Within DFT (LDA), MnCdTe2 (R3m) (remark: not the ground state) is found to have a formation energy per atom of -0.1 eV/atom. Pt₂Ni₂GeSi₃ (No. 6) was studied in r2SCAN+rVV10 (remark: doubtful: it includes the strain energy of another functional's geometry), where its formation energy per atom equals -0.5 eV/atom. MgAgP (No. 189) was studied in DFT (LDA), where its formation energy per atom equals -0.3 eV/atom. Within PBE+D3(BJ), W₄S₅Te₃ (No. 6) is found to have a formation energy per atom of -0.6 eV/atom. Within PBE+U, Sr₄Ni₃F₁₄ (No. 189) is found to have a formation energy per atom of -3.4 eV/atom. Ga₃O₄ (No. 227) was studied in MACE-MPA-0 (machine-learned potential), where its formation energy per atom equals -1.8 eV/atom. GeSnSe₄ (No. 74) was studied in DFT (PBE), where its formation energy per atom equals -0.2 eV/atom. Pd₅InP (No. 123) was studied in DFT (PBE), where its formation energy per atom equals -0.6 eV/atom.